{"compound": "La₂Pt₂SiGe₃", "space_group": "Amm2, no. 38", "method": "BEEF-vdW", "remark": "doubtful: it includes the strain energy of another functional's geometry", "excess enthalpy over a mechanical mixture of Cmcm LaPtSi₂ and Cmcm LaPtGe₂ [meV atom⁻¹]": 24.56}